DFT results

At the DFT-r2SCAN level, HfBeSi in P63/mmc shows an average Bader volume of Hf of 13.9 Å³, an average Bader volume of Be of 3.4 Å³ and an average Bader volume of Si of 24.7 Å³.